DFT results

* BaCaSi (space group No. 62): r2SCAN+rVV10 mass per unit volume 3.49 g/cc, formation energy ΔE_cp relative to the most competing phases -39 meV/atom, cohesive energy per atom 3.64 eV per atom
* GeSb2O7 (space group No. 115): r2SCAN+rVV10 mass per unit volume 6.23 g/cc, formation energy ΔE_cp relative to the most competing phases 284 meV/atom, cohesive energy per atom 4.29 eV per atom
* Er4Mn3Ni13B4 (space group No. 38): LDA stabilisation energy of non-collinear magnetic order with respect to the lowest-energy collinear order 18.3 meV per magnetic atom, stabilisation energy of non-collinear magnetic order at fixed crystal structure 17.6 meV per magnetic atom, energy gain of noncoplanar order over the lowest coplanar or collinear state 0.0 meV per magnetic atom, stabilisation energy of the lowest-energy order found (collinear or non-collinear) with respect to the candidate's own magnetic order 36.9 meV per magnetic atom, angle between moments on the nearest non-collinearly aligned neighbours 120 degrees, stabilisation of the most favourable collinear or non-collinear magnetic structure with respect to FM 160 meV per magnetic atom
* AcPtBi (space group No. 216): r2SCAN mass per unit volume 11.60 g/cc, formation energy ΔE_cp relative to the most competing phases -8 meV/atom, cohesive energy per atom 4.90 eV per atom, N(E_F) 0.02 per eV per atom